{"compound": "Pd8CuIn2", "space_group": "C2/m", "method": "r²SCAN", "permittivity at 633 nm (ε1)": -7.8, "permittivity at 633 nm (ε2)": 18}
{"compound": "CaAuCd", "space_group": "Pnma", "method": "r²SCAN", "permittivity at 633 nm (ε1)": -4.7, "permittivity at 633 nm (ε2)": 15}
{"compound": "Y3Rh5Ga2", "space_group": "P4/mbm", "method": "r²SCAN", "permittivity at 633 nm (ε1)": -3.3, "permittivity at 633 nm (ε2)": 16}
{"compound": "Sr2LaPd2", "space_group": "P4/mbm", "method": "r²SCAN", "permittivity at 633 nm (ε1)": -2.0, "permittivity at 633 nm (ε2)": 16}
{"compound": "TiRh", "space_group": "Cmmm", "method": "r²SCAN", "permittivity at 633 nm (ε1)": 0.93, "permittivity at 633 nm (ε2)": 25}
{"compound": "V3Zn", "space_group": "Cmmm", "method": "r²SCAN", "permittivity at 633 nm (ε1)": 0.95, "permittivity at 633 nm (ε2)": 23}
{"compound": "LiSc2Te3", "space_group": "Immm", "method": "r²SCAN+rVV10", "permittivity at 633 nm (ε1)": 9.3, "permittivity at 633 nm (ε2)": 2.7}
{"compound": "La2ZnGe3", "space_group": "Pmm2", "method": "r²SCAN", "permittivity at 633 nm (ε1)": -0.06, "permittivity at 633 nm (ε2)": 17}
{"compound": "ScNiIrGa", "space_group": "I-4m2", "method": "r²SCAN", "permittivity at 633 nm (ε1)": -0.29, "permittivity at 633 nm (ε2)": 16}
{"compound": "Pt6In2H", "space_group": "Fm-3m", "method": "r²SCAN", "permittivity at 633 nm (ε1)": -6.1, "permittivity at 633 nm (ε2)": 53}
{"compound": "Nb6IrPt", "space_group": "Pm-3", "method": "r²SCAN", "permittivity at 633 nm (ε1)": -6.8, "permittivity at 633 nm (ε2)": 38}
{"compound": "YHfPt4Ga2", "space_group": "P-6m2", "method": "r²SCAN", "permittivity at 633 nm (ε1)": 1.4, "permittivity at 633 nm (ε2)": 14}
{"compound": "BaMgGe", "space_group": "P4/nmm", "method": "r²SCAN", "permittivity at 633 nm (ε1)": 18, "permittivity at 633 nm (ε2)": 21}
{"compound": "Pd2Pt8Sb", "space_group": "C2/m", "method": "r²SCAN", "permittivity at 633 nm (ε1)": -14, "permittivity at 633 nm (ε2)": 25}
{"compound": "Ca5In2", "space_group": "Ibam", "method": "r²SCAN", "permittivity at 633 nm (ε1)": -6.2, "permittivity at 633 nm (ε2)": 15}
{"compound": "CuAu9In2", "space_group": "P4/mmm", "method": "r²SCAN", "permittivity at 633 nm (ε1)": -11, "permittivity at 633 nm (ε2)": 8.6}